First-principles data

O vacancy near the interface of HfO2/SiO2 on Si(001) (model 2), 3.7 Å from the second SiO2/HfO2 interface, numbered 3, into amorphous HfO2, 3 Hf bonded by DFT (r2SCAN) (remark: one site in one model; a lower structure may be missing; the same calculation in HSE06 missed its lab check) → effective U for charge state +1 -0.02 eV
N on O's site near the interface of Al2O3 on GaN(0001), 2.7 Å into the amorphous Al2O3 from interface 1, the Ga face, (0001), of GaN against Al2O3, at a site bonded to 3 Al by TASK (remark: one site in one model; includes a wider rearrangement of the stack; not converged with the cell's size; the same calculation in HSE06 missed its lab check) → effective U for charge state 0 1.41 eV
interstitial O near the a-SiO2/a-InGaZnO4 interface (model 2), 6.3 Å into the amorphous InGaZnO4 from interface 2, bonded to 1 Ga + 1 In + 1 Zn at charge +2, bonded to 1 Ga + 1 In + 1 Zn at charge -2 by hybrid DFT (HSE06) (remark: one site in one model; the defect moves or rebonds away from this site; its depth differs with its charge; this method missed its lab check) → effective U for charge state 0 1.04 eV
V_Si near the HfO2/Si(001) interface, 1.7 Å into the silicon beneath its HfO2-covered top (001) surface (interface 1), position bonded to 4 Si by HISS (remark: one site in one model; the defect moves or rebonds away from this site; includes a wider rearrangement of the stack; the carrier is trapped on other atoms nearby; not converged with the cell's size; the same calculation in HSE06 missed its lab check) → effective U for charge state -1 -0.25 eV
O vacancy close to the Si(001)/Si2N2O interface, d = 4.0 Å from interface 1 into a-Si2N2O, local coordination 2 × Si by hybrid DFT (HSE06) (remark: one site in one model; this method missed its lab check) → effective U for charge state +1 -1.48 eV
O vacancy close to the o-HfO2(100)/a-Al2O3 heterointerface, depth 0.1 Å into o-HfO2 measured from interface 2, 1 Al + 2 Hf coordination by TASK (remark: one site in one model; the same calculation in HSE06 missed its lab check) → effective U for charge state +1 -0.94 eV, effective U for charge state 0 1.96 eV
H at an interstitial site near the interface between HfO2/SiO2 and strained Si0.75Ge0.25(001) (in-plane lattice parameter of Si), 3.7 Å into the Si0.75Ge0.25 from interface 1, the upper (001) face of Si0.75Ge0.25 against SiO2, bonded to 2 Si at charge +1, bonded to 1 Si at charge -1 by TASK (remark: one site in one model; the same calculation in HSE06 missed its lab check) → effective U for charge state 0 0.24 eV
V_C near the interface of SiO2 on the polar faces of 4H-SiC, model 3, 3.2 Å into 4H-SiC from interface 2 (C face, (000-1), 4H-SiC/SiO2), site bonded to 4 Si by DFT (r2SCAN) (remark: one site in one model; a nearby site is lower; a lower state of another sort isn't counted; includes a wider rearrangement of the stack; the carrier is trapped on other atoms nearby; involves a charge that breaks a bond of the interface's own; the same calculation in HSE06 missed its lab check) → effective U for charge state 0 1.39 eV
silicon vacancy near the interface between SiO2 and Si0.75Ge0.25(001) strained to the Si lattice, at a depth of 5.0 Å in the Si0.75Ge0.25 from interface 1, with 1 Ge + 3 Si as nearest neighbors by HISS (remark: one site in one model; a nearby site is lower; a lower state of another sort isn't counted; not converged with the cell's size; the same calculation in HSE06 missed its lab check) → effective U for charge state 0 -0.05 eV, effective U for charge state -1 0.67 eV
Ti on Hf's site near the interface of monoclinic HfO2(001) on amorphous SiO2, interface 2, 0.8 Å deep in monoclinic HfO2, 7 bonds to O by HISS (remark: one site in one model; the same calculation in HSE06 missed its lab check) → effective U for charge state -1 2.36 eV
a Si vacancy near the interface of SiO2 on Si(111), 0.7 Å into the Si from interface 2, at a site bonded to 1 O + 3 Si by TASK (remark: one site in one model; not converged with the cell's size; the same calculation in HSE06 missed its lab check) → effective U for charge state 0 1.06 eV, effective U for charge state -1 0.49 eV
As vacancy near the interface of Al2O3 on As-terminated In0.5Ga0.5As(001), 1.1 Å into the In0.5Ga0.5As from interface 1, the upper As-terminated (001) face of In0.5Ga0.5As against Al2O3, at a site bonded to 1 Al + 1 Ga + 1 In by DFT (r2SCAN) (remark: one site in one model; not converged with the cell's size; a charge may be bound only by the small cell; the same calculation in HSE06 missed its lab check) → effective U for charge state +1 1.06 eV, effective U for charge state 0 0.09 eV
interstitial O near the interface of Hf0.5Zr0.5O2/SiO2 on Si(001), 0.6 Å into the Si from interface 1, the upper (001) face of Si against SiO2, bonded to 2 Si at charge 0, bonded to 2 Si at charge -2 by TASK (remark: one site in one model; its rebonding leaves an atom further out short of a bond; the defect moves or rebonds away from this site; not converged with the cell's size; its depth differs with its charge; the same calculation in HSE06 missed its lab check) → effective U for charge state -1 0.29 eV
near-interfacial V_O in an amorphous La2O3/HfO2 bilayer, both layers amorphous, d = 5.4 Å from interface 1 into a-HfO2, local coordination 3 × Hf by TASK (remark: one site in one model; the carrier is trapped on other atoms nearby; the same calculation in HSE06 missed its lab check) → effective U for charge state -1 -0.29 eV
gallium vacancy near the heterointerface of pseudomorphic Al0.5Ga0.5N grown on GaN(0001), 3.5 Å from interface 2 into the Al0.5Ga0.5N facing the N-polar (000-1) face of GaN, bonded to 4 N by HISS (remark: one site in one model; the defect moves or rebonds away from this site; a broken-symmetry spin state; the same calculation in HSE06 missed its lab check) → effective U for charge state +2 -1.25 eV, effective U for charge state +1 1.30 eV
O_i in amorphous Ga2O3, site hosting a peroxide (O–O) dimer at q = 0, O neighbours Ga at 2.14 and 2.16 Å, partner O neighbours Ga at 1.84 Å by hybrid DFT (HSE06) (remark: a learned potential made the glass; not checked against measurements, and a related check on crystals missed; a single hole may be bound too weakly; one site in one model; a lower form of another sort isn't counted) → effective electron–electron correlation energy U -1.20 eV